First-principles data

O substituting for C in 2H-SiC (P63mc) (1 in 18) was studied in HLE16, where its median optical transition energy equals 7.021 eV.
rhombohedral V2NbTaPbO11 (R3m) was studied in DD-RSH-CAM, where its median optical transition energy equals 8.820 eV.
RbAlS2 (C2/c) was studied in HSE06+BSE, where its median optical transition energy equals 7.178 eV.
cubic SiC2N4 (Pn-3m) was studied in HSE06+BSE, where its median optical transition energy equals 5.586 eV.
Within TASK, orthorhombic ordered MgGa2Sn0.5Ge0.5N4 (Amm2) is found to have a median optical transition energy of 8.541 eV.
triclinic ordered Sn0.25Si0.75 (P1) was studied in BEEF-vdW, where its median optical transition energy equals 2.542 eV.
monoclinic PdSiSe3 (C2/m) was studied in r2SCAN+rVV10, where its median optical transition energy equals 4.152 eV.
Within PBEsol, monoclinic ZnLi2SiS4 (C2) is found to have a median optical transition energy of 6.620 eV.
tetragonal magnesium sulfate (MgSO4) (I-4) was studied in PBEsol, where its median optical transition energy equals 12.34 eV.
monoclinic magnesium tetraphosphide (MgP4) (P2_1/c) was studied in SCAN+rVV10, where its median optical transition energy equals 4.924 eV.
Within PBEsol, Si (P43212) is found to have a median optical transition energy of 2.730 eV.
tetragonal Al5GaAs6 (P-4m2) was studied in mBJ, where its median optical transition energy equals 4.949 eV.
triclinic CdLiAgSiSeS3 (P1) was studied in GW (G0W0@r2SCAN), where its median optical transition energy equals 7.355 eV.
Within HSE06, monoclinic CaH4O2Br2 (C2/m) is found to have a median optical transition energy of 10.19 eV.
CaMgSn2P4O16 (C2/m) was studied in HSE06, where its median optical transition energy equals 13.81 eV.
Within HSE06, triclinic PbSn2Ge2STe4 (P1) is found to have a median optical transition energy of 2.354 eV.